At the DFT-r2SCAN level, LaPdAs2 in Cmcm shows an absorption cross section per unit volume of a small sphere in water from 400 to 700 nm of 17 μm²/μm³ and an absorption cross section per unit volume of a small sphere in water from 700 to 1350 nm of 6.5 μm²/μm³.

According to DFT-r2SCAN, orthorhombic YPdAl$_4$ in Cmcm, #63 has an average Y Bader charge of 1.54 e, an average Pd Bader charge of -3.67 e and an average Al Bader charge of 0.53 e.

At the r2SCAN+rVV10 level, tetragonal Sr$_8$Bi$_5$Cl in I$\bar{4}$, #82 shows an electron band mass of 0.16 m₀.

At the DFT-r2SCAN level, tetragonal Pt$_2$Ag$_2$B in P4/mbm, #127 shows a d$_{NN}$(Pt–B) of 2.09 Å and a smallest silver–silver separation d$_{min}$ of 2.71 Å.